Relaxed structures from a DFT study of N on O's site near the interface of amorphous Al2O3 on amorphous InGa3Zn2O8

They can include metastable forms and reference structures, such as a clean host or a free molecule. Learned potentials proposed many of the starting structures, and made any amorphous part.

A periodic cell (Al52Ga30In10NO157Zn20, charge -1), relaxed in r2SCAN:
270
Lattice="11 0 0 0 11 0 0 0 25.3497" pbc="T T T"
Ga 8.373 3.898 0.244
O 7.89 9.374 0.227
O 0.295 9.897 0.289
In 2.516 3.886 0.469
Zn 7.637 0.344 0.72
Zn 3.608 0.654 0.689
O 5.609 7.191 0.717
Ga 9.605 9.067 0.94
Ga 5.545 5.226 0.966
Ga 3.449 7.34 1.003
O 3.691 5.465 1.143
O 5.796 3.172 1.21
O 8.976 5.45 1.155
O 1.524 7.718 1.19
In 0.009 6.171 1.263
O 8.986 2.799 1.616
O 2.996 2.26 1.691
Zn 10.932 2.84 1.724
O 3.307 10.059 1.709
O 0.367 0.96 1.797
Zn 1.448 9.703 1.922
O 6.306 0.328 2.14
O 9.027 10.543 2.138
O 0.82 4.431 2.323
O 9.893 7.772 2.328
Ga 6.064 2.062 2.617
O 6.023 5.484 2.791
Zn 8.319 6.345 2.787
O 3.948 7.785 2.781
O 7.291 7.962 3.056
Ga 10.311 0.345 3.228
Zn 8.737 3.588 3.331
Ga 5.649 7.267 3.329
Ga 3.865 9.801 3.441
In 7.325 9.985 3.431
Ga 2.85 1.973 3.482
O 0.41 9.793 3.633
O 7.316 2.368 3.94
O 4.679 2.484 3.864
Zn 4.814 4.528 3.922
O 0.98 6.684 3.865
Ga 10.738 8.031 3.966
O 2.873 0.285 4.111
Ga 1.305 4.763 4.089
O 10.027 1.84 4.344
O 8.726 5.181 4.319
Zn 2.825 7.104 4.35
O 5.468 9.701 4.321
O 1.785 2.914 4.596
O 3.137 5.188 4.642
O 8.713 10.622 4.904
O 3.046 8.869 5.053
O 5.249 7.161 5.161
Zn 1.679 10.27 5.185
Ga 8.316 1.457 5.256
Ga 5.505 2.368 5.581
O 5.937 4.185 5.609
O 10.001 7.899 5.611
O 0.525 4.669 5.818
Zn 10.689 2.901 6.022
Ga 4.788 8.826 5.963
O 6.669 1.062 6.122
In 7.818 4.951 6.234
Zn 4.81 5.796 6.395
O 8.756 2.804 6.559
In 2.412 3.812 6.594
Zn 10.768 6.284 6.624
O 4.042 2.409 6.705
In 9.046 9.426 6.651
O 0.566 10.213 6.697
O 4.644 10.415 6.948
O 7 9.009 7.073
O 9.209 5.68 7.514
O 1.293 7.053 7.536
Ga 6.421 10.753 7.53
O 0.981 2.494 7.585
O 6.327 5.905 7.648
O 3.616 5.087 7.693
Zn 1.343 0.597 7.785
O 4.229 8.006 7.761
Ga 0.84 8.748 7.874
O 8.522 0.08 8.059
Ga 4.399 1.883 8.418
In 8.073 2.194 8.546
O 10.05 8.861 8.493
Ga 3.862 9.765 8.571
O 6.104 1.236 8.712
Zn 2.879 6.65 8.683
In 6.152 7.754 8.745
O 3.143 0.624 8.751
Ga 5.531 4.77 8.995
O 2.072 9.396 9.025
O 7.22 3.98 9.212
Zn 8.95 5.018 9.293
O 0.129 0.617 9.461
O 5.569 9.755 9.49
Ga 0.581 2.632 9.559
O 9.764 3.118 9.588
O 4.469 3.291 9.609
O 1.621 4.276 9.714
Ga 9.495 10.824 9.72
O 4.886 6.253 9.936
Ga 9.44 7.885 9.935
O 7.726 7.312 9.995
Zn 1.994 0.066 10.344
O 10.107 6.265 10.364
Zn 6.256 0.294 10.547
O 8.189 0.987 10.55
Ga 3.002 3.435 10.728
O 2.318 6.945 10.738
N 1.875 1.935 10.997
O 9.681 9.434 11.014
In 0.788 5.483 11.215
O 3.104 9.821 11.354
In 9.11 2.629 11.66
Zn 7.66 6.297 11.704
Ga 4.247 6.437 11.688
Ga 2.202 8.381 11.94
O 3.512 4.683 12.02
O 5.258 1.073 12.054
O 10.842 3.732 12.057
O 8.085 4.481 12.132
O 5.93 6.972 12.366
Ga 1.064 1.593 12.661
Zn 3.811 10.991 12.674
O 10.268 1.13 12.82
Ga 9.77 9.084 12.85
O 8.413 7.82 13.002
O 0.601 8.384 12.988
O 3.43 7.522 13.066
O 0.756 5.695 13.34
Ga 6.141 1.919 13.395
O 2.026 0.154 13.462
Ga 6.644 8.255 13.506
O 7.987 2.151 13.613
O 5.938 3.711 13.731
Zn 4.062 4.196 13.748
Al 0.11 4.122 13.788
Al 7.79 4.125 13.83
O 6.447 10.059 13.752
O 1.313 2.825 13.985
Al 0.741 7.131 14.288
O 9.673 10.048 14.419
Ga 9.441 0.986 14.55
O 9.511 4.096 14.589
O 7.461 5.635 14.8
Al 3.732 7.549 14.868
O 4.17 5.741 15.041
O 5.484 1.385 15.105
O 5.751 7.644 15.102
O 3.388 9.387 15.087
Al 2.008 10.544 15.102
O 10.335 7.332 15.3
Al 6.461 10.878 15.292
O 2.079 6.892 15.36
O 3.276 3.466 15.497
Al 5.85 5.818 15.633
Al 8.778 6.526 15.68
Al 1.477 2.553 15.768
O 8.056 0.414 15.884
O 10.543 1.95 15.867
O 0.821 4.327 15.896
Al 2.516 5.177 15.86
Al 9.951 9.037 15.928
O 2.3 1 16.034
O 0.689 9.712 16.008
Al 4.793 2.743 16.145
O 8.278 8.241 16.09
Al 9.855 3.626 16.365
O 5.825 4.161 16.499
O 5.766 9.845 16.517
Al 6.609 8.246 16.735
Al 4.094 9.43 16.736
O 8.145 2.922 16.94
O 9.028 5.243 16.922
O 4.079 7.713 17.008
O 6.697 6.41 17.19
Al 7.361 4.471 17.355
Al 8.033 1.256 17.451
O 4.376 1.988 17.649
O 2.645 5.338 17.609
Al 1.188 9.676 17.745
O 2.941 10.256 17.654
O 1.612 2.609 17.766
Al 2.747 1.085 17.904
Al 2.917 7.019 18.137
O 10.255 9.168 18.089
O 10.39 3.522 18.191
O 1.465 8.015 18.227
O 6.613 0.662 18.322
Al 1.261 4.377 18.33
O 9.433 0.867 18.468
Al -0.001 1.855 18.525
O 6.919 8.581 18.463
O 0.962 0.255 18.576
O 0.2 5.783 18.58
Al 9.542 5.108 18.947
Al 7.324 6.877 18.929
Al 10.826 7.488 18.951
O 7.595 4.823 19.08
O 9.071 6.917 19.094
Al 5.215 1.606 19.2
Al 9.539 10.301 19.335
Al 6.459 10.107 19.38
O 4.802 9.396 19.647
O 3.472 0.992 19.665
O 3.531 6.837 19.766
O 6.052 2.95 20.125
O 1.954 4.28 20.066
O 6.038 6.477 20.093
O 0.549 1.937 20.244
O 8.046 10.125 20.221
Al 1.071 0.189 20.471
Al 6.233 4.737 20.529
O 5.789 0.505 20.615
Al 4.985 7.871 20.632
O 2.194 9.782 20.593
O 9.875 4.737 20.668
O 0.274 7.539 20.673
Al 3.868 10.527 20.668
Al 3.021 5.525 20.811
O 10.524 10.36 20.768
Al 1.386 3.062 21.248
O 4.445 4.626 21.383
Al 6.654 1.853 21.48
Al 0.123 5.866 21.529
Al 1.819 8.184 21.533
O 6.335 8.623 21.601
O 1.879 6.273 21.924
O 3.678 8.213 21.89
Al 7.701 9.596 21.884
O 8.34 2.367 21.969
O 7.278 4.903 22.033
Al 8.973 4.243 22.151
O 1.096 0.438 22.271
O 2.767 2.479 22.259
O 0.477 3.989 22.405
O 4.002 10.955 22.48
Al 10.717 10.203 22.593
Al 4.209 3.428 22.675
O 9.188 9.073 22.712
O 7.19 0.121 22.844
O 5.707 2.496 22.843
O 9.854 6.059 22.759
O 0.912 8.857 23.039
Al 2.569 0.848 23.052
O 5.085 6.391 23.419
Al 8.531 1.377 23.458
Al 6.661 5.776 23.459
Al 4.298 7.913 23.487
Al 5.463 10.811 23.525
Al 9.324 7.494 23.557
O 10.027 0.484 23.881
O 9.324 3.781 23.949
Al 0.093 3.958 24.09
O 7.657 7.127 24.051
O 5.467 9.151 24.147
O 4.099 3.499 24.438
O 2.966 8.018 24.635
O 2.157 0.561 24.705
Al 5.756 2.603 24.775
O 6.702 4.587 24.839
Al 1.141 8.397 24.787
O 5.158 0.88 24.886
O 7.589 1.925 24.865
O 0.982 5.157 25.006
O 10.356 7.706 24.986
O 0.548 2.586 25.108
Al 6.66 8.211 25.085
Al 0.453 0.747 25.262

A periodic cell (Al52Ga30In10NO157Zn20, net moment 1 μB), relaxed in r2SCAN:
270
Lattice="11 0 0 0 11 0 0 0 25.3497" pbc="T T T"
Ga 8.367 3.903 0.241
O 7.874 9.378 0.231
O 0.285 9.903 0.29
In 2.515 3.898 0.453
Zn 7.596 0.34 0.719
Zn 3.601 0.668 0.689
O 5.61 7.195 0.734
Ga 9.592 9.081 0.936
Ga 5.541 5.231 0.971
Ga 3.439 7.345 1.01
O 5.789 3.184 1.215
O 3.685 5.471 1.155
O 8.954 5.46 1.163
O 1.514 7.723 1.196
In 10.988 6.182 1.25
O 8.984 2.815 1.621
O 2.988 2.28 1.688
Zn 10.93 2.86 1.712
O 3.297 10.083 1.723
O 0.361 0.978 1.785
Zn 1.442 9.705 1.915
O 9.002 10.552 2.142
O 6.282 0.348 2.16
O 0.796 4.457 2.332
O 9.874 7.783 2.328
Ga 6.045 2.085 2.63
O 6.006 5.494 2.807
Zn 8.305 6.377 2.785
O 3.932 7.807 2.791
O 7.268 7.981 3.096
Ga 10.297 0.368 3.197
Zn 8.708 3.639 3.307
Ga 5.628 7.275 3.336
In 7.294 10.004 3.443
Ga 2.826 1.999 3.475
Ga 3.854 9.836 3.452
O 0.387 9.812 3.62
O 7.297 2.415 3.948
O 4.656 2.516 3.878
Zn 4.784 4.555 3.928
O 0.965 6.709 3.893
Ga 10.719 8.053 3.963
O 2.859 0.32 4.12
Ga 1.28 4.793 4.092
O 10.017 1.839 4.337
O 8.713 5.213 4.326
Zn 2.811 7.132 4.36
O 5.438 9.764 4.373
O 1.766 2.937 4.6
O 3.115 5.207 4.682
O 8.657 10.65 4.924
O 3.006 8.905 5.064
Ga 8.304 1.493 5.244
O 5.2 7.208 5.17
Zn 1.636 10.308 5.154
Ga 5.469 2.412 5.593
O 5.902 4.224 5.638
O 9.998 7.942 5.622
O 0.511 4.681 5.829
Zn 10.695 2.901 5.964
Ga 4.721 8.868 5.983
O 6.65 1.125 6.139
In 7.801 4.968 6.233
Zn 4.793 5.849 6.409
O 8.757 2.83 6.552
In 2.417 3.855 6.578
Zn 10.737 6.297 6.6
In 9.017 9.459 6.649
O 4.017 2.418 6.744
O 0.544 10.261 6.685
O 4.583 10.462 7.007
O 6.97 9.069 7.112
O 9.181 5.722 7.518
O 1.28 7.059 7.503
Ga 6.384 10.805 7.478
O 0.98 2.501 7.563
Zn 1.39 0.612 7.748
O 3.627 5.106 7.734
O 6.311 5.966 7.661
O 4.201 8.037 7.78
Ga 0.815 8.755 7.803
O 8.557 0.122 8.053
Ga 4.392 1.893 8.456
In 8.048 2.201 8.53
O 10.044 8.884 8.483
Ga 3.846 9.781 8.633
O 6.086 1.21 8.738
Zn 2.842 6.686 8.698
In 6.133 7.797 8.771
O 3.099 0.693 8.887
Ga 5.484 4.811 8.962
O 2.029 9.447 8.955
O 7.17 3.985 9.157
Zn 8.881 5.02 9.269
O 0.142 0.658 9.492
Ga 0.538 2.669 9.463
O 9.736 3.131 9.583
O 4.473 3.309 9.637
O 5.484 9.722 9.604
O 1.593 4.264 9.712
Ga 9.494 10.825 9.708
Ga 9.438 7.903 9.921
O 4.854 6.282 9.963
O 7.706 7.401 10.027
Zn 1.823 10.975 10.31
O 9.993 6.244 10.406
Zn 6.261 0.263 10.564
O 8.192 0.972 10.552
Ga 3.013 3.518 10.721
O 2.13 6.975 10.651
N 1.842 2.015 11.033
O 9.755 9.445 11.005
In 0.715 5.489 11.199
O 2.978 9.858 11.335
In 9.147 2.578 11.669
Zn 7.814 6.302 11.711
Ga 4.41 6.404 11.754
Ga 2.185 8.33 11.903
O 10.954 3.623 12.043
O 3.526 4.715 12.039
O 5.247 1.033 12.067
O 8.186 4.455 12.122
O 6.06 6.891 12.423
Ga 1.079 1.508 12.728
Zn 3.847 10.896 12.688
O 10.289 1.065 12.82
Ga 9.825 9.109 12.851
O 3.513 7.547 12.981
O 8.488 7.828 13.001
O 0.628 8.377 13.008
O 0.669 5.687 13.306
Ga 6.16 1.887 13.387
O 2.06 0.105 13.477
Ga 6.726 8.235 13.53
O 8.01 2.107 13.596
O 5.981 3.692 13.667
Zn 4.101 4.147 13.749
O 6.465 10.038 13.749
Al 0.17 4.085 13.837
Al 7.827 4.103 13.813
O 1.376 2.776 13.981
Al 0.721 7.106 14.287
O 9.698 10.034 14.441
Ga 9.448 0.957 14.569
O 9.535 4.025 14.57
O 7.502 5.617 14.783
Al 3.769 7.535 14.821
O 4.208 5.727 14.998
O 5.506 1.372 15.101
O 5.778 7.63 15.095
O 3.425 9.362 15.067
Al 2.039 10.513 15.125
O 2.117 6.864 15.277
O 10.355 7.31 15.344
Al 6.475 10.858 15.294
O 3.313 3.452 15.493
Al 5.884 5.804 15.611
Al 8.789 6.516 15.705
Al 1.516 2.538 15.774
O 0.853 4.321 15.792
Al 2.549 5.166 15.833
O 8.065 0.394 15.89
O 10.569 1.926 15.864
O 2.333 0.984 16.033
Al 9.973 9.021 15.958
O 0.718 9.687 16.013
O 8.287 8.234 16.083
Al 4.817 2.719 16.153
Al 9.843 3.583 16.359
O 5.85 4.144 16.47
O 5.781 9.824 16.516
Al 6.625 8.23 16.74
Al 4.113 9.395 16.732
O 8.15 2.893 16.941
O 9.042 5.207 16.912
O 4.09 7.679 16.994
O 6.726 6.389 17.174
Al 7.372 4.447 17.353
Al 8.037 1.23 17.462
O 2.643 5.325 17.583
O 2.958 10.231 17.637
O 4.393 1.974 17.655
O 1.632 2.609 17.744
Al 1.208 9.658 17.751
Al 2.765 1.063 17.905
Al 2.931 6.998 18.134
O 10.266 9.155 18.075
O 10.409 3.503 18.171
O 1.477 7.991 18.218
O 6.618 0.638 18.328
Al 1.289 4.361 18.354
O 9.449 0.847 18.462
Al 0.013 1.837 18.513
O 6.929 8.558 18.466
O 0.987 0.248 18.563
O 0.217 5.758 18.582
Al 9.556 5.085 18.941
Al 7.336 6.853 18.93
Al 10.84 7.465 18.945
O 7.604 4.806 19.076
O 9.086 6.896 19.068
Al 5.225 1.586 19.208
Al 9.546 10.283 19.333
Al 6.464 10.084 19.388
O 4.804 9.378 19.64
O 3.479 0.972 19.662
O 3.541 6.815 19.762
O 6.058 2.933 20.131
O 1.977 4.264 20.071
O 6.046 6.459 20.089
O 0.565 1.931 20.229
O 8.055 10.114 20.22
Al 1.083 0.182 20.465
Al 6.234 4.72 20.533
O 5.792 0.485 20.62
Al 4.992 7.855 20.629
O 2.199 9.77 20.586
O 9.878 4.726 20.666
O 0.277 7.529 20.666
Al 3.876 10.508 20.671
Al 3.031 5.518 20.823
O 10.537 10.35 20.758
Al 1.391 3.049 21.252
O 4.455 4.62 21.392
Al 6.658 1.835 21.489
Al 0.124 5.859 21.53
Al 1.819 8.177 21.532
O 6.341 8.616 21.589
O 1.88 6.267 21.924
O 3.681 8.203 21.884
Al 7.703 9.594 21.887
O 8.343 2.362 21.973
O 7.279 4.897 22.034
Al 8.97 4.234 22.148
O 1.099 0.436 22.263
O 2.772 2.47 22.26
O 0.482 3.985 22.401
O 4.003 10.945 22.483
Al 10.72 10.201 22.587
Al 4.214 3.417 22.677
O 9.191 9.074 22.712
O 7.191 0.121 22.845
O 5.708 2.483 22.848
O 9.857 6.057 22.758
O 0.912 8.855 23.037
Al 2.57 0.841 23.051
O 5.084 6.394 23.431
Al 8.534 1.378 23.465
Al 6.659 5.774 23.457
Al 4.292 7.914 23.488
Al 5.462 10.813 23.53
Al 9.323 7.492 23.553
O 10.033 0.487 23.877
O 9.323 3.782 23.95
O 7.656 7.126 24.05
Al 0.091 3.965 24.084
O 5.465 9.149 24.144
O 4.101 3.5 24.438
O 2.962 8.023 24.641
O 2.154 0.56 24.704
Al 5.757 2.606 24.779
O 6.696 4.587 24.84
Al 1.136 8.402 24.787
O 5.163 0.879 24.898
O 7.588 1.927 24.871
O 0.975 5.166 25.004
O 10.348 7.711 24.988
O 0.553 2.596 25.103
Al 6.654 8.207 25.082
Al 0.449 0.754 25.253

A periodic cell (Al52Ga30In10NO157Zn20, charge +2, net moment 1 μB), relaxed in r2SCAN:
270
Lattice="11 0 0 0 11 0 0 0 25.3497" pbc="T T T"
Ga 8.388 3.868 0.194
O 7.9 9.372 0.24
O 0.316 9.906 0.3
In 2.528 3.901 0.444
Zn 7.633 0.341 0.719
Zn 3.604 0.671 0.693
O 5.622 7.182 0.746
Ga 9.621 9.082 0.944
Ga 5.562 5.216 0.956
Ga 3.462 7.33 1.027
O 8.991 5.429 1.105
O 5.79 3.175 1.204
O 3.705 5.454 1.19
In 0.01 6.179 1.23
O 1.542 7.722 1.217
O 9.006 2.774 1.568
O 2.998 2.287 1.684
Zn 10.956 2.874 1.692
O 3.33 10.088 1.742
O 0.401 0.993 1.775
Zn 1.478 9.705 1.924
O 9.043 10.549 2.141
O 6.32 0.335 2.155
O 0.816 4.474 2.328
O 9.908 7.775 2.334
Ga 6.056 2.067 2.607
Zn 8.34 6.373 2.712
O 6.052 5.486 2.79
O 3.974 7.805 2.808
O 7.309 7.976 3.064
Ga 10.347 0.366 3.175
Zn 8.725 3.606 3.24
Ga 5.676 7.267 3.312
In 7.347 9.994 3.434
Ga 2.835 1.998 3.464
Ga 3.895 9.867 3.466
O 0.432 9.824 3.636
Zn 4.792 4.532 3.842
O 7.296 2.413 3.945
O 4.672 2.516 3.862
O 1.018 6.735 3.901
Ga 10.75 8.065 3.962
O 2.879 0.335 4.145
Ga 1.306 4.844 4.08
O 8.806 5.197 4.224
O 10.035 1.854 4.276
Zn 2.842 7.171 4.349
O 5.49 9.787 4.366
O 1.788 2.986 4.571
O 3.196 5.242 4.727
O 8.696 10.66 4.927
O 3.075 8.92 5.085
Ga 8.343 1.497 5.219
O 5.328 7.237 5.188
Zn 1.676 10.303 5.193
Ga 5.546 2.436 5.551
O 5.955 4.261 5.582
O 10.078 7.983 5.64
Zn 10.76 2.925 5.818
O 0.568 4.74 5.835
Ga 4.804 8.898 5.97
In 7.887 4.957 6.093
O 6.724 1.184 6.2
Zn 4.796 5.819 6.285
O 8.815 2.889 6.469
In 2.453 3.857 6.539
Zn 10.796 6.354 6.631
O 4.088 2.486 6.712
In 9.107 9.504 6.668
O 0.632 10.286 6.76
O 4.681 10.484 6.989
O 7.077 9.083 7.163
O 0.957 2.511 7.438
O 9.156 5.803 7.425
Ga 6.465 10.813 7.534
O 6.305 5.984 7.607
O 1.317 7.105 7.606
O 3.681 5.142 7.707
O 4.278 8.07 7.776
Zn 1.43 0.643 7.86
Ga 0.884 8.812 7.918
O 8.643 0.206 8.041
Ga 4.449 1.922 8.407
In 8.028 2.286 8.406
O 10.101 8.984 8.544
Ga 3.916 9.818 8.605
O 6.145 1.281 8.746
Zn 2.939 6.791 8.699
O 3.181 0.703 8.814
In 6.202 7.834 8.801
O 7.063 4.171 8.898
Ga 5.284 4.847 8.901
O 2.113 9.48 9.091
Ga 0.318 2.79 9.21
Zn 8.824 5.242 9.223
O 9.579 3.305 9.473
O 5.604 9.797 9.537
O 0.201 0.894 9.583
O 4.463 3.304 9.636
Ga 9.572 10.929 9.709
O 1.603 4.008 9.768
O 4.846 6.34 9.915
O 7.823 7.215 9.938
Ga 9.507 7.952 9.966
O 10.207 6.314 10.273
Zn 2.215 0.071 10.475
O 8.225 1.046 10.522
Zn 6.282 0.357 10.581
O 2.314 6.936 10.742
Ga 3.051 3.354 10.809
O 9.716 9.516 11.017
In 0.82 5.454 11.166
N 2.236 1.774 11.401
O 3.245 9.746 11.444
In 9.12 2.599 11.644
Zn 7.674 6.312 11.737
Ga 4.226 6.443 11.691
O 10.909 3.623 11.914
O 3.476 4.694 12.017
Ga 2.201 8.374 11.981
O 5.24 1.057 12.058
O 8.15 4.491 12.11
O 5.92 6.964 12.328
Ga 9.781 9.111 12.847
O 10.286 1.123 12.868
Ga 1.114 1.437 12.886
O 8.352 7.912 12.942
Zn 4.152 10.586 12.932
O 0.575 8.324 12.968
O 3.421 7.486 13.097
O 0.693 5.622 13.298
Ga 6.107 1.956 13.365
Ga 6.584 8.235 13.501
O 2.058 10.98 13.509
O 7.97 2.15 13.579
Al 0.037 4.039 13.637
O 5.941 3.75 13.668
O 6.118 10.032 13.737
Al 7.799 4.113 13.808
Zn 4.056 4.209 13.754
O 1.234 2.828 14.071
Al 0.715 7.053 14.261
O 9.66 10.038 14.427
Ga 9.413 0.982 14.578
O 9.533 4.046 14.569
O 7.482 5.62 14.777
Al 3.717 7.504 14.911
O 5.442 1.402 15.074
O 4.18 5.717 15.063
O 5.77 7.615 15.108
O 3.418 9.349 15.101
Al 2.013 10.479 15.168
O 2.05 6.818 15.339
O 10.315 7.287 15.27
Al 6.374 10.885 15.288
O 3.254 3.45 15.493
Al 5.869 5.787 15.63
Al 8.769 6.494 15.706
O 7.989 0.397 15.839
Al 1.432 2.519 15.842
O 10.515 1.906 15.906
Al 2.522 5.135 15.895
Al 9.954 8.994 15.901
O 2.279 0.97 16.044
O 0.677 9.646 16.037
Al 4.766 2.732 16.15
O 8.289 8.222 16.091
O 0.83 4.283 16.154
Al 9.86 3.595 16.384
O 5.833 4.131 16.483
O 5.768 9.82 16.531
Al 6.629 8.225 16.738
Al 4.102 9.394 16.765
O 8.143 2.881 16.931
O 9.033 5.205 16.927
O 4.061 7.673 16.979
O 6.722 6.381 17.183
Al 8.022 1.214 17.438
Al 7.364 4.422 17.358
O 4.36 1.951 17.638
O 2.673 5.316 17.638
O 2.913 10.208 17.646
O 1.586 2.523 17.81
Al 1.164 9.624 17.777
Al 2.732 1.04 17.916
Al 2.927 6.993 18.134
O 10.248 9.098 18.124
O 10.35 3.467 18.237
Al 1.226 4.328 18.231
O 6.604 0.63 18.324
O 1.454 7.956 18.255
O 9.416 0.801 18.461
O 6.938 8.547 18.466
O 0.939 0.193 18.612
Al 10.974 1.803 18.562
O 0.188 5.723 18.671
Al 7.322 6.838 18.937
Al 10.801 7.432 18.901
Al 9.523 5.024 19.003
O 7.591 4.775 19.085
Al 5.201 1.577 19.183
O 9.074 6.859 19.152
Al 6.461 10.074 19.375
Al 9.529 10.25 19.351
O 4.807 9.355 19.645
O 3.462 0.961 19.657
O 3.567 6.826 19.745
O 1.956 4.215 20.007
O 6.023 2.913 20.128
O 6.04 6.438 20.093
O 8.035 10.095 20.244
O 0.514 1.883 20.285
Al 1.067 0.142 20.489
Al 6.202 4.7 20.523
O 5.753 0.459 20.608
Al 4.989 7.833 20.639
O 2.227 9.761 20.609
O 9.818 4.636 20.737
Al 3.02 5.468 20.684
O 0.259 7.5 20.706
Al 3.912 10.526 20.67
O 10.543 10.252 20.776
Al 1.425 3.019 21.214
O 4.408 4.611 21.372
Al 6.605 1.797 21.479
Al 0.067 5.704 21.59
Al 1.882 8.253 21.592
O 6.327 8.565 21.625
O 1.801 6.331 21.714
O 3.687 8.151 21.92
Al 7.686 9.549 21.903
O 8.298 2.287 21.953
O 7.232 4.857 22.035
Al 8.844 4.078 22.131
O 2.783 2.423 22.236
O 1.09 0.388 22.286
O 0.624 4.047 22.392
O 4.006 10.909 22.495
Al 10.707 10.177 22.619
Al 4.197 3.405 22.667
O 9.186 9.049 22.726
O 5.691 2.47 22.84
O 9.902 6.067 22.822
O 7.166 0.078 22.852
Al 2.572 0.812 23.051
O 0.923 8.834 23.055
Al 8.504 1.308 23.457
Al 6.661 5.764 23.463
O 5.074 6.346 23.461
Al 4.323 7.885 23.518
Al 9.328 7.483 23.592
Al 5.452 10.783 23.558
O 10.019 0.458 23.883
O 9.342 3.731 23.881
Al 0.105 3.976 24.055
O 7.655 7.113 24.065
O 5.474 9.127 24.176
O 4.098 3.499 24.427
O 2.974 7.995 24.65
O 2.167 0.557 24.708
Al 5.751 2.595 24.768
O 6.717 4.564 24.828
Al 1.158 8.401 24.814
O 5.162 0.872 24.903
O 7.585 1.915 24.85
O 0.997 5.171 24.983
O 10.367 7.721 25.013
O 0.558 2.602 25.075
Al 6.676 8.201 25.11
Al 0.465 0.758 25.252
